DFT results

clean Ge(100)-p(2×2) with buckled dimers, surface Ge atom (bonded to 3 Ge, and to Ti of the adsorbate; 0.4 Å below the adsorbate-free surface's top heavy atom) beside intact adsorbed TiCl4, adsorption density 0.78 nm⁻²; PBEsol ΔSCF on r2SCAN+rVV10 geometries (remark: its lab check passed, but had no case like this; a 3p hole stands in for the 3d one); Ge 3d5/2 binding energy (referenced to the vacuum level of the adsorbate-free surface, calibrated to one measured line): 33.58 eV; binding energy offset of the germanium 3d5/2 photoemission peak from the substrate's own peak: -0.24 eV
clean p(2×2)-reconstructed Si0.5Ge0.5(100) surface with asymmetric dimers, surface Ge atom (bonded to 3 Si, and to Ta of the adsorbate; 0.4 Å below the adsorbate-free surface's top heavy atom) beside intact adsorbed TaCl5, adsorption density 0.82 nm⁻²; r2SCAN ΔSCF on r2SCAN+rVV10 geometries (remark: its lab check passed, but had no case like this; one random arrangement of the alloy; partly dissociated, with a bond stretched by over 18%; a 3p hole stands in for the 3d one); Ge 3d5/2 binding energy (referenced to the vacuum level of the adsorbate-free surface, calibrated to one measured line): 33.70 eV; binding energy offset of the germanium 3d5/2 photoemission peak from the substrate's own peak: -0.22 eV; initial-state Ge 3d5/2 chemical shift referenced to the substrate signal: -0.24 eV; final-state contribution to the Ge 3d5/2 core-level shift relative to the substrate peak: 0.02 eV
Si(100)-(2×1), with one OH and one H on each dimer, and every OH on the same side of the row, Ge atom (in Cl3Ge; bonded to 3 Cl, and to Si of the surface) of reacted GeCl4 (split into Cl3Ge (on Si) and Cl (on Si)), coverage 0.85 per nm²; HSE06 ΔSCF on r2SCAN+rVV10 geometries (remark: its lab check passed, but had no case like this; the surface is metastable, as it has a lower form; includes a rearrangement of the slab; a 3p hole stands in for the 3d one; other products may be lower); Ge 3d5/2 binding energy (referenced to the vacuum level of the adsorbate-free surface, calibrated to one measured line): 36.19 eV